{"formula": "H-covered Si(001)-2×1", "case": "reaction Si3H8(g) + H* → Si2H5* + SiH4(g) (exchange with a surface group; the molecule's Si atom gives one of its own H atoms to the leaving group, and takes the surface's) at a surface Si atom, 2.36 nm² cell", "xc": "r2SCAN+rVV10", "interatomic distance of the newly created Si-Si bond in the reaction product [Å]": 2.35, "Si-H bond length of the newly formed bond in the product [Å]": 1.49}